| crystal | case | theory | remark | result |
|---|---|---|---|---|
| low quartz (silicon dioxide) | complex of H at an interstitial site and Si-site Zr (H_i–Zr_Si), charge 0, spin 1/2, about C1 symmetry, nucleus: O with 2 Si at 1.61 Å, 3.72 Å from the atom with the most spin | r2SCAN on HSE06 geometries | this charge is never the stable one; in a test radical the isotropic part was over 25% off the all-electron value | isotropic ¹⁷O hyperfine coupling a -29.6 MHz; axial ¹⁷O hyperfine coupling b (A∥ = a + 2b) -4.27 MHz |
| OH-terminated amorphous Al2O3 (7.2 OH nm⁻²) | surface O atom (bonded to 2 H and Al; donating an H bond to O; level with the adsorbate-free surface's top heavy atom) beside reacted HCOOH (split into CHO2 (on Al) and H (on O)), coverage 0.90 × 10¹⁴ cm⁻² | HSE06 ΔSCF on r2SCAN+rVV10 geometries | one small patch, and a learned potential made the glass; the surface is metastable, as it has a lower form; other products may be lower | core-level O 1s binding energy (from the vacuum level of the adsorbate-free surface, calibrated to one measured line) 539.62 eV; core-level O 1s binding-energy shift (relative to the substrate's own line) 3.63 eV |
| amorphous InGaZnO_x (In/Ga/Zn molar ratio 1/1/2) | O atom (bonded to 1 Ga and 2 Zn; 3.45 Å from the defect) at interstitial H (charge -1; as a hydroxyl; nearest metals Zn at 2.4 Å, Ga at 2.6 Å, Ga at 2.7 Å, Zn at 3.0 Å and Ga at 3.0 Å) | HSE06 on r2SCAN geometries | such values missed their lab check; a learned potential made the glass; metals trap two of the electrons, and in HSE06 such forms are almost never as stable as charge +1 | quadrupole coupling C_Q of ¹⁷O 6.03 MHz |
| clean NiSi(010) surface (indexed in Pnma with b as the shortest axis) | C atom (bonded to 2 O and C, and to Si of the surface) of intact adsorbed CF3COOH, coverage 0.89 × 10¹⁴ cm⁻² | r2SCAN on r2SCAN+rVV10 geometries | the thin slab distorts; the surface is metastable, as it has a lower form; at best metastable, as a reacted form is lower | Bader charge of C (ground state) 0.60 e; Bader charge of C (with the core hole, counting its charge) -0.13 e; adsorbate's gain of Bader electrons with the core hole (which overstates the charge transfer) 0.47 |
| titanium-doped Hf0.5Zr0.5O2, orthorhombic, space group Pbcn (No. 60), 6.25% cation-site doping | zero pressure, one Hf15Zr15Ti2O64 SQS | HSE06 on r2SCAN+rVV10 geometries | not checked against measurements | energy relative to the polar Pca21 phase -1.7 meV per formula unit |
| reactant complex of the gas-phase ligand exchange MoH2Cp2 + AlCl3 → MoHCp2Cl + AlHCl2 | singlet spin state | ωB97M-V//ωB97X-D3(BJ) | not checked against measurements | enthalpy at 298 K relative to the separated reactants -142.3 kJ/mol |
| gas-phase dissociation TiMeF2 → TiMeF + F | - | PBE0-D3(BJ)//ωB97X-D3(BJ) | not checked against measurements | bond dissociation energy at 0 K 6.31 eV |
| the reaction CO* → C* + O* on Ir(211) | - | RPBE//rev-vdW-DF2 | not checked against measurements | reaction energy (each species adsorbed separately) 1.08 eV |